Simulation summary

Ni2PtGa (P4/mmm), (221) surface
functional: r²SCAN
γ_surf: 1.8 J/m2

(20-21)-oriented hexagonal ordered Hf0.25Zr0.75 surface (P6/mmm, no. 191)
functional: r²SCAN
γ_surf: 1.9 J/m2

(1 1 1)-oriented orthorhombic ZrHf2As surface (Cmcm, no. 63)
functional: r²SCAN
γ_surf: 2.0 J/m2

(2 3 0)-oriented orthorhombic In2BeGeN4 surface (Pmn21, no. 31)
functional: r²SCAN+rVV10
γ_surf: 1.7 J/m2